## nickel monoaluminide [P3m1]
WC results
density of states N(E) averaged over approximately EF ± 0.2 eV: 0.580 states/eV per atom

## BaAu₂P₄ [I4/mmm]
HSE06 results
remark: doubtful: it includes the strain energy of another functional's geometry
E_form: -0.40 eV per atom

## AgCuF₆ [P312], under +2.4% shear between [112̄0] and [11̄00]
HSE06 results
calculated energy band gap: 2.25 eV

## NaPt₂Se₃ [R3̄m]
SCAN results
me*: 0.31 m_0

## Ge₃Se₄O₂ [P1], (010) biaxial strain, ε = +2.4%
HSE06 results
calculated energy band gap: 2.14 eV

## SbAsSSe₂ [C2/m]
PET-OMat-S+D3(BJ) (machine-learned potential) results
atomic volume: 23.8 Å³ per atom

## Ti₅NbRh₂ [P4̄m2]
PET-OMAD-S (machine-learned potential) results
E_form: -0.43 eV per atom

## Mg2PbSnS4 [Pmm2]
GGA-PBEsol results
atomic volume: 21.4 Å³ per atom

## BeCdGe₂As₄ [I4̄], uniaxial strain ε = +2% along [001]
DSH+SOC results
calculated energy band gap: 0.84 eV

## CaMnF₆ [R3̄], uniaxial strain ε = -3% along [0001]
HSE06 results
lowest ω_opt(Γ) (< 0 if imaginary): 50.51 cm^-1

## Ag₃Pd [Pm3̄m]
RPA@r²SCAN results
E_form: -0.06 eV per atom

## RbSrSb [P4/nmm]
HSE06 results
E_form: -0.87 eV per atom